Calculated properties

Ti on Si's site with added H near the interface of nitrided SiO2 on the polar faces of 4H-SiC, 3.1 Å into the 4H-SiC from interface 1, the Si face, (0001), of 4H-SiC against nitrided SiO2; r2SCAN meta-GGA (remark: one site in one model; a metastable level in HSE06; its depth differs with its charge; not checked against measurements); ε(+1/0) − E_VBM, 4H-SiC: 1.06 eV; ε(0/-1) − E_VBM, 4H-SiC: 0.93 eV